{"compound": "Ca_ad on the Al-terminated (112) surface of Al₄Ca (I4/mmm)", "system": "unreconstructed surface, lowest-energy termination", "method": "PBEsol", "remark": "the same calculation in r2SCAN missed its lab check on pure metals' adatoms", "migration barrier (along [-110]) [eV]": 0.66, "activation energy of diffusion, formation plus migration (along [-110], stoichiometric crystal at 300 °C) [eV]": 1.81, "migration barrier (across [-110]) [eV]": 1.22, "activation energy of diffusion, formation plus migration (across [-110], stoichiometric crystal at 300 °C) [eV]": 2.38}
{"compound": "adsorbate-free Si(001)-2×1 with one Ge atom on the nearest crystallographically similar top site not bonded to the site", "system": "reaction SiH3CH3(g) → SiH2CH3* + H* (dissociative adsorption) at the two atoms of one dimer (bare Si and bare Si), in-plane supercell area 2.36 nm²", "method": "r2SCAN+rVV10", "Si-Si distance at the transition state (a bond that the reaction forms) [Å]": 2.79, "H-Si distance at the transition state (a bond that the reaction forms) [Å]": 1.59, "Si-H distance at the transition state (a bond that the reaction breaks) [Å]": 1.75, "lower bound on the transition state's imaginary frequency [cm-1]": 146}
{"compound": "gas-phase reaction TiCl3(NEtMe) → TiCl3 + NEtMe", "method": "a collision-limit estimate on CCSD(T)//PBE0-D3(BJ)", "remark": "not checked against measurements", "log10 of an upper bound on the high-pressure rate constant in s⁻¹ (200 °C)": -16.3, "log10 of an upper bound on the high-pressure rate constant in s⁻¹ (300 °C)": -10.1, "log10 of an upper bound on the high-pressure rate constant in s⁻¹ (400 °C)": -5.7}
{"compound": "amorphous Si₃N₄ surface with 4.3 NH₂ nm⁻² and 4.3 NH nm⁻²", "system": "reaction N-H* + HfCp2Me2 → N-Hf(C5H5)2Me* + CH4 (HfCp2Me2 = bis(cyclopentadienyl)dimethylhafnium) at a full inhibitor layer of butanal (bound by butanal → C4H8O*; 0.9 per nm²), 10 Pa gas pressure, 1.16 nm² cell", "method": "transition-state theory on optB88-vdW//r2SCAN+rVV10", "remark": "not checked against measurements; its edge-sharing tetrahedra may be unusually reactive; one patch of a glass that a learned potential made; the slab has a lower form; with estimated vibrations", "log10 of the net rate per site in s⁻¹, ignoring competing reactions (150 °C)": -1.3, "log10 of the net rate per site in s⁻¹, ignoring competing reactions (250 °C)": -1.6, "log10 of the net rate per site in s⁻¹, ignoring competing reactions (350 °C)": -1.8}
{"compound": "reaction Ti(N(CH3)2)2(NH3)* → Ti(N(CH3)2)2(NH2)* + H* on N/Ti-terminated TiN(100)", "method": "RPBE//rev-vdW-DF2", "remark": "the barrier may be too low, as DFT didn't follow the whole path", "activation barrier from the adsorbed reactant [eV]": 0.46}
{"compound": "amorphous-phase InGaZnO₄", "system": "In atom (bonded to 6 O; to 5 O without the defect; 3.86 Å from the defect) at interstitial H (charge -1; as H on metal; nearest metals In at 1.7 Å, Ga at 1.9 Å, Ga at 2.9 Å, In at 3.4 Å and In at 3.5 Å)", "method": "r²SCAN", "remark": "such values missed their lab check, which had only other elements; a learned potential made the glass; usually not the lowest form at this charge", "quadrupole coupling C_Q of ¹¹⁵In [MHz]": -190, "field-gradient asymmetry η": 0.33}
{"compound": "a single Ru adatom on Mo(110) with Pd in a quarter of its top layer", "method": "RPBE", "remark": "the same calculation in r2SCAN+rVV10 missed its lab check on metal adatoms; the added element's arrangement is assumed", "adsorption energy from the free atom (negative if bound) [eV]": -5.615}
{"compound": "gaseous SbF", "system": "name: antimony monofluoride", "method": "binary-encounter-Bethe (BEB) theory on Hartree-Fock orbitals with an ωB97M-V threshold", "remark": "not checked against measurements", "electron-impact ionization rate coefficient (Maxwellian electrons, kT = 2 eV) [m³/s]": 4.4e-16, "electron-impact ionization rate coefficient (Maxwellian electrons, kT = 3 eV) [m³/s]": 2.5e-15, "electron-impact ionization rate coefficient (Maxwellian electrons, kT = 5 eV) [m³/s]": 1.2e-14, "electron-impact ionization rate coefficient (Maxwellian electrons, kT = 10 eV) [m³/s]": 4.8e-14}
{"compound": "TiSi₂", "space_group": "Fddd", "system": "isolated [100] nanowire with a diameter of 0.58 nm, made, a < b < c setting, 9 atoms per wire unit cell, composition Ti₃Si₆, T = 300 K, transport along the wire axis", "method": "RPBE on rescaled r2SCAN geometries", "remark": "not checked against measurements; partly reconstructed from the ideal cut; gapped, so only thermal carriers conduct and the value is very unsure", "ballistic conductance [G₀]": 0.0672, "ballistic conductance per cross-sectional area [×10¹⁵ S/m²]": 0.0194, "ratio to the bulk's ballistic conductance per area": 0.0293, "ratio to the bulk's conductivity (at the same constant relaxation time)": 0.0071}
{"compound": "bare (111)-oriented rhodium surface", "system": "Si atom (bonded to 2 N and 2 C) of intact adsorbed SiMe2(NMe2)2, coverage 1.01 × 10¹⁴ cm⁻²", "method": "r2SCAN ΔSCF on r2SCAN+rVV10 geometries", "remark": "not checked against measurements; the hole is probably overscreened in this small cell", "core-level Si 2p3/2 binding-energy shift (relative to Si bonded to 2 N and 2 C in gaseous SiMe2(NMe2)2, after adding the adsorbate-free surface's work function) [eV]": 1.08, "final-state (screening) part of the Si 2p3/2 shift (relative to Si bonded to 2 N and 2 C in gaseous SiMe2(NMe2)2, after adding the adsorbate-free surface's work function) [eV]": -1.88}
{"compound": "bixbyite In2O3", "space_group": "Ia-3", "system": "Au on In's site, charge 0, on the In site with 6 O at 2.13 to 2.23 Å, atom: O with 1 Au at 1.99 Å and 3 In at 2.22 to 2.25 Å, 2.0 Å from the defect", "method": "PBEsol ΔSCF on r2SCAN geometries", "remark": "such values missed their lab check", "core-level O 1s binding-energy shift (relative to the perfect crystal) [eV]": 0.61}
{"compound": "gaseous MoO2(NH2)2", "system": "name: diamidodioxomolybdenum", "method": "ωB97X-D3(BJ)", "Hirshfeld charge on the Mo atom [e]": 0.94, "Hirshfeld charge on each O atom [e]": -0.37, "Hirshfeld charge on each amido ligand [e]": -0.10}
{"compound": "elementary step Sc(CH₃)Cl₂* + H* → ScCl₂* + CH₄* on Al/Sc-terminated Al₃Sc(111)", "method": "rev-vdW-DF2", "remark": "the saddle is only one stage's, and another may be higher; DFT didn't follow the whole path", "Sc-C distance in the transition state (breaking bond) [Å]": 2.29, "C-H distance in the transition state (forming bond) [Å]": 1.65, "magnitude of the transition state's imaginary frequency (rigid slab) [cm-1]": 933, "net Bader charge on the adsorbate in the transition state [e]": -0.78, "zero-point correction to the forward barrier [eV]": -0.01}
{"compound": "Ge(100)-(2×1), with one OH and one H on each dimer, and every OH on the same side of the row", "system": "band of the antisymmetric C-H stretch of CH2 bonded to C and N (2 modes per cell) at the reacting site after the step O-H* + Hf(NEtMe)4 → O-Hf(NEtMe)3* + HNEtMe, 1.3 nm² cell", "method": "PBEsol", "remark": "not checked against measurements; the product may have lower forms", "infrared intensity (per cell, field normal to the surface) [km/mol]": 59}
{"compound": "amorphous mixed oxide of indium, gallium and zinc in the atomic proportions 1:3:2", "system": "O atom (bonded to 2 Ga and 2 Zn; 3.82 Å from the defect) at interstitial H (charge -1; as H on metal; nearest metals Zn at 1.7 Å, Zn at 1.7 Å, Zn at 2.4 Å, Zn at 3.1 Å and In at 3.1 Å)", "method": "r²SCAN", "remark": "not checked against measurements; a learned potential made the glass; usually not the lowest form at this charge; without the cell's charged background, about 0.2 eV higher per unit of positive charge; with the core hole its sign may differ", "initial-state O 1s binding-energy shift (relative to its element's mean in the defect-free film) [eV]": 0.73, "initial-state O 1s binding-energy shift (relative to the same atom without the defect) [eV]": 0.14}
{"compound": "amorphous InZnO_x (In/Zn = 1/2)", "system": "O atom (neighbours In at 2.07 Å (which has 5 O), In at 2.16 Å (6 O), In at 2.19 Å (5 O), In at 2.24 Å (5 O); 2.63 Å from the defect) at interstitial H (charge -1; as H on metal; nearest metals In at 1.9 Å, In at 1.9 Å, In at 3.1 Å, Zn at 3.1 Å and Zn at 3.2 Å)", "method": "HSE06 on r2SCAN geometries", "remark": "such values missed their lab check; a learned potential made the glass; usually not the lowest form at this charge; the sign means little, as η is near 1", "quadrupole coupling C_Q of ¹⁷O [MHz]": 2.71, "field-gradient asymmetry η": 0.98}
{"compound": "alpha-Al2O3", "space_group": "R-3c", "system": "C on Al's site next to N on O's site, charge 0", "method": "r²SCAN", "remark": "such values missed their lab check", "initial-state O 1s binding-energy shift from the perfect crystal (mean over 2 atoms 1.8 Å from the defect's centre) [eV]": 1.98, "initial-state O 1s binding-energy shift from the perfect crystal (mean over 2 atoms 2.6 Å from the defect's centre) [eV]": 0.07, "initial-state O 1s binding-energy shift from the perfect crystal (one atom 2.7 Å from the defect's centre, the lower in value of 2 sorts there) [eV]": -1.35, "initial-state O 1s binding-energy shift from the perfect crystal (one atom 2.7 Å from the defect's centre, the higher in value of 2 sorts there) [eV]": -1.27, "initial-state O 1s binding-energy shift from the perfect crystal (one atom 2.8 Å from the defect's centre) [eV]": 0.01, "initial-state O 1s binding-energy shift from the perfect crystal (one atom 2.9 Å from the defect's centre) [eV]": 0.14}
{"compound": "gas-phase ion-pair formation e⁻ + AsPhCl2 → AsPhCl⁺ + Cl⁻ + e⁻", "method": "r2SCAN-D4//ωB97X-D3(BJ)", "remark": "not checked against measurements", "thermochemical threshold energy at 0 K [eV]": 7.11}
{"compound": "LaIr₃", "space_group": "R3̄m", "system": "r2SCAN-optimized geometry", "method": "PBEsol + Boltzmann transport with a constant mean free path", "remark": "the same calculation in r2SCAN missed its lab check", "ordinary weak-field Hall coefficient at 295 K (negative if electron-like) (field along a) [×10⁻¹⁰ m³/C]": 1.42, "ordinary weak-field Hall coefficient at 295 K (negative if electron-like) (field along c) [×10⁻¹⁰ m³/C]": 1.89, "ordinary weak-field Hall coefficient at 295 K (negative if electron-like) (averaged over directions) [×10⁻¹⁰ m³/C]": 1.58}
{"compound": "CH₃CH(CH₃)NHCCH/CoSi(100) with mixed Co/Si termination", "method": "RPBE//rev-vdW-DF2", "remark": "the same calculation in rev-vdW-DF2 missed its lab check", "adsorption energy (negative if bound) [eV]": -1.89, "formation energy (against CH4(g), NH3(g) and H2(g)) [eV]": 5.82}
{"compound": "reaction N2H4* → 2 NH2* on Ru(0001) precovered with 1.3 PhEt per nm²", "system": "1.59 nm² cell, PhEt: ethylbenzene", "method": "rev-vdW-DF2", "remark": "this method missed its lab check on clean surfaces' barriers; any barrier to entering the layer is left out", "energy of the transition state relative to the gas-phase reactant [eV]": -1.04}
{"compound": "solid Ga(C3H9As)I3 (C3H9As has SMILES C[As](C)C)", "system": "molecular crystal, space group P-1", "method": "rev-vdW-DF2", "mean Ga-I bond length [Å]": 2.568, "mean Ga-As bond length [Å]": 2.489, "shortest intermolecular I-H contact [Å]": 3.21, "shortest intermolecular I-C contact [Å]": 3.83, "shortest intermolecular I-I contact [Å]": 4.26}
{"compound": "Al(CH₂CHCH₂)(CH₃)/RhAl(110) with mixed Al/Rh termination", "method": "RPBE//rev-vdW-DF2", "remark": "the same calculation in rev-vdW-DF2 missed its lab check", "formation energy (against Al(s), CH4(g) and H2(g)) [eV]": 3.18}
{"compound": "atomic H adsorbed on hydroxylated monoclinic HfO2(001), with 7.6 bridging OH per nm²", "system": "coverage 0.95 per nm²", "method": "r2SCAN+rVV10", "deformation energy of the surface [eV]": 1.49, "interaction energy of the deformed adsorbate and surface [eV]": -2.01, "nonlocal dispersion term of the adsorption energy [eV]": -0.08, "zero-point energy change on adsorption [eV]": 0.31, "highest harmonic wavenumber of the adsorbate [cm-1]": 3714}